Calculated properties

With ωB97M-V/SMD//B3LYP-D4 with no outer waters and a literature proton hydration energy, we obtain for the ionization of [Sc(C6H5O7)(H2O)4] in water to its conjugate base [Sc(C6H5O7)(OH)(H2O)3]⁻ and H⁺ (ligand, in any protonation state: citrate) (remark: this method missed its lab check; the method's mean absolute error on like measurements is 4.1 log units) an ionisation constant pKa at 25 °C of 7.1 and a standard free energy of reaction (ΔG°_r, 25 °C) of 40.6 kJ mol⁻¹.
Calculations on the product complex of the gas-phase ligand exchange HfI4 + Al(C2H5)3 → Hf(C2H5)I3 + Al(C2H5)2I (singlet) with ωB97X-D3(BJ) yield a distance between the Hf and I atoms whose bond is broken in the reaction of 2.89 angstrom, a MBO(Hf–I) for the bond broken during the reaction of 0.69, a distance between the Al and C atoms whose bond is broken in the reaction of 5.25 angstrom, a MBO(Al–C) for the bond broken during the reaction of 0.00, a Hf-C bond distance (bond that forms during the reaction) of 2.17 angstrom and a Hf–C Mayer BO (bond made in the reaction) of 1.04.
With G0W0@ωB97X-D3(BJ)//ωB97X-D3(BJ), we obtain for gaseous OEt (name: ethoxyl radical) (remark: not checked against measurements; a structure keeps a stray imaginary mode) an electron binding energy of occupied level 1, numbered downward from the highest with degenerate levels taken together of 10.6 eV, an electron binding energy of occupied level 2, numbered downward from the highest with degenerate levels taken together of 11.3 eV, an electron binding energy of occupied level 3, numbered downward from the highest with degenerate levels taken together of 12.2 eV, an electron binding energy of occupied level 4, numbered downward from the highest with degenerate levels taken together of 13.5 eV, an electron binding energy of occupied level 5, numbered downward from the highest with degenerate levels taken together of 13.9 eV and an electron binding energy of occupied level 6, numbered downward from the highest with degenerate levels taken together of 14.3 eV.
Calculations on SiH3Cl adsorbed on Si-terminated CoSi2(111) precovered with 5.4 Co per nm² (1.12 nm² cell) with r2SCAN+rVV10//rev-vdW-DF2 (remark: the same calculation in rev-vdW-DF2 missed its lab check on clean surfaces; may include the slab's own magnetism; an adsorbed state may be short-lived; it may split as it lands; it binds differently on the clean surface) yield a shift in adsorption energy vs. the clean surface (positive if weaker) of -2.12 eV.
Calculations on Ag on Zn's site next to Cl on S's site in zinc-blende ZnS (space group F-43m) (charge 0, atom: Ag with 3 S at 2.44 Å and 1 Cl at 2.83 Å, part of the defect) with r²SCAN yield a ground-state q_Bader(Ag) of 0.38 e.
Calculations on (CH3)3CNH2* → (CH3)3CNH* + H* on Hf/N-terminated HfN(100) with r2SCAN+rVV10//rev-vdW-DF2 (remark: not checked against measurements) yield a reaction energy for separately adsorbed reactants and products of -0.73 eV.
Calculations on an adjacent Nb-on-W and O-on-Se substitution pair in suspended monolayer 2H-WSe2 with rev-vdW-DF2 (remark: a carrier spreads over the cell; not checked against measurements) yield an association energy (positive means attraction) for neutral pair from neutral constituents of 0.16 eV.
Calculations on the (O_i + Pt_Si) complex in c-Si (lowest-energy configuration for each charge state) with HSE yield a min eig(Pij), elastic dipole tensor, q = +1, EF − E_VBM = 0 (positive for expansion) of -0.2 eV, a median eigenvalue of Pij for q = +1 and EF = Ev (positive = lattice expansion) of 1.8 eV and a largest principal value of the elastic dipole tensor in charge state +1 with the Fermi level at the VBM (positive for lattice expansion) of 18.4 eV.
With HSE, we obtain for Sc on Si's site in 4H-SiC (space group P63mc) (4H polytype, charge 0, spin 1/2, on the quasi-cubic site of Si, about Cs symmetry, nucleus: C with 4 Si at 1.87 to 1.90 Å, 2.82 Å from the atom with the most spin, mean of 2 alike) a carbon-13 contact hyperfine coupling of 11.9 MHz, a b(¹³C) (where A∥ = a + 2b) of 7.76 MHz, a spin density integrated over the atom's Voronoi cell of 0.068 electrons, an atomic s spin population ρs (PAW sphere) of 0.003 electrons and a p contribution to the site's PAW-sphere spin magnetisation of 0.042 electrons.
With DD-RSH-CAM, we obtain for Y on Ti's site in cubic SrTiO3 (space group Pm-3m) (remark: set by a bond between the host's own atoms, which hardly bind the guest; this method missed its lab check) a transition level (+/-) above Ev of 1.11 eV and a transition level (+/-) below Ec of 3.15 eV.
Calculations on the (Y_Hf + La_Hf) complex in ordered Hf0.5Zr0.5O2 (space group #7) (polar orthorhombic phase, Hf and Zr in alternate (001) planes, charge 0, atom: Y with 8 O at 2.10 to 2.60 Å, part of the defect) with r²SCAN yield a ground-state q_Bader(Y) of 2.22 e.
Calculations on polar orthorhombic ZrO2 with Ti substituting for 12.5% of the cations (epitaxial constraint: polar phase (001), biaxial strain 0%, orientation of lowest energy for this phase, 1 SQS, Zr28Ti4O64) with DFT-LDA (remark: not checked against measurements) yield a smallest of the three pseudocubic lattice parameters of 4.971 angstrom, an intermediate pseudo-cubic cell parameter of 4.999 angstrom and a longest pseudocubic lattice parameter of 5.186 angstrom.